C12H16Cl2AuN4O8 (space group P-1)
functional: rVV10
lowest q = 0 optical phonon frequency ν_opt (minus sign if imaginary): 37.64 1/cm

ZnCd5S5Se (space group Cm)
functional: Stillinger-Weber (force field)
remark: without LO-TO splitting
ω_max(Γ): 420 1/cm